First-principles data

[transition-state theory on rev-vdW-DF2//r2SCAN+rVV10] bare TiN(100) surface, reaction Ru(C6H6)(chd) → Ru(chd)* + C6H6* (Ru(C6H6)(chd) = (benzene)(1,3-cyclohexadiene)ruthenium) at a full inhibitor layer of acetylacetone (enol) (bound by Hacac → C5H7O2* + ½ H2; 3.4 per nm²), A = 1.78 nm², P = 10 Pa (remark: not checked against measurements; a structure isn't fully relaxed; a surface atom is drawn up, over an unknown barrier; from a constrained structure, not a true saddle; its electronic state is in doubt; the final products' energy is unknown; with estimated vibrations): log10 of the net rate per site in s⁻¹, ignoring competing reactions (150 °C) = -70.3, log10 of the net rate per site in s⁻¹, ignoring competing reactions (250 °C) = -57.1, log10 of the net rate per site in s⁻¹, ignoring competing reactions (350 °C) = -48.1
[LAK on r2SCAN geometries] amorphous In-Ga-Zn-O (In:Ga:Zn = 2:2:1), O atom (bonded to 2 In and 2 Ga; to 2 In and 1 Ga without the defect; 2.44 Å from the defect) at interstitial H (charge -1; as H on metal; nearest metals Ga at 1.8 Å, In at 2.0 Å, In at 2.7 Å, In at 3.0 Å and Ga at 3.0 Å) (remark: such values missed their lab check; a learned potential made the glass; usually not the lowest form at this charge): quadrupole coupling C_Q of ¹⁷O = 2.63 MHz